Simulation summary

We ran DFT (r2SCAN) on InHg (space group R-3m, no. 166) and found that its density of states within about 0.2 eV of the Fermi level is 0.412 states/eV per atom and its mean Fermi velocity is 12.89 10⁵ m/s.
When Ga7BP8 (space group Pm, no. 6) (same cell size and shape as Ga7BAs8) is calculated with PET-OMAD-S (machine-learned potential) (remark: without LO-TO splitting), the top optical phonon is 516 cm-1.
We ran HSE06@PBE on bismuth tribromide (space group P6322, no. 182) and found that its calculated band gap is 2.56 eV.
When ordered CuS0.5Se0.5 (space group P3m1, no. 156) is calculated with MACE-MPA-0 (machine-learned potential) (remark: without LO-TO splitting), the top optical phonon is 283 cm-1.
We ran DFT-PBEsol on SnFeBaTe4 (space group I-4, no. 82) and found that its largest spin moment on one atom is 3.202 μB.
We ran DFT-PBE on ordered Sn0.125Si0.875 (space group P-43m, no. 215) (same cell size and shape as GeSi7) and found that its bulk modulus is 102 GPa.
We ran rVV10 on AlGa2B2N5 (space group Imm2, no. 44) and found that its calculated smallest direct gap is 2.987 eV.
We ran DFT-PBE on a sheet of ZrTe2 and found that its density of states within about 0.2 eV of the Fermi level is 0.331 states/eV per atom.
We ran PET-OMAD-S (machine-learned potential) on AlCuCs2Cl6 (space group P-3m1, no. 164) and found that its energy of formation is -1.58 eV/atom.
When ordered Sn0.25Si0.75O2 (space group Pmmm, no. 47) (-2% (001) biaxial strain) is calculated with rigid-ion Morse (force field), the volume is 8.9 Å³/atom.
When ordered CdBiS2I0.5Br0.5 (space group Cm, no. 8) is calculated with GLLB-SC, the hole mass (harmonic mean over directions) is 1.605 m_e.
When Ni3Pd3GeSi2 (space group P-6, no. 174) (-1% (0001) biaxial strain) is calculated with SevenNet-0 (machine-learned potential), the volume is 13.0 Å³/atom.